{"formula": "Mo3Mn2GaN", "sg": "Fd-3m", "xc": "revTPSS", "remark": "the magnetic order is undecided", "net magnetization [μB per atom]": 0.5}
{"formula": "half-Heusler NiHfSi", "xc": "hybrid DFT (HSE06)", "computed direct band gap [eV]": 1.62}